model SiOCH: methylated a-SiO2, 2.8 Si-CH3 nm⁻², 1.4 OH nm⁻², tetrakis(dimethylamido)hafnium adsorbed, supercell area 1.45 nm², p_gas = 10 Pa by transition-state theory on HSE06-D3(BJ)//r²SCAN+rVV10 (remark: not checked against measurements; one patch of a glass that a learned potential made; the slab may have a lower form) → log10 of the equilibrium fractional coverage by the intact molecule, ignoring reactions (250 °C) -7.8
clean (0001) facet of Ru, FC6H4NH2 adsorbed, supercell area 1.01 nm², p_gas = 10 Pa by transition-state theory on r²SCAN+rVV10 → log10 of the equilibrium fractional coverage by the intact molecule, ignoring reactions (250 °C) 0.0
amorphous Si3N4 surface with 4.3 NH2 nm⁻² and 4.3 NH nm⁻², butanal adsorbed, supercell area 1.16 nm², p_gas = 10 Pa by transition-state theory on r²SCAN+rVV10 (remark: not checked against measurements; one patch of a glass that a learned potential made; the slab has a lower form) → log10 of the equilibrium fractional coverage by the intact molecule, ignoring reactions (250 °C) -6.8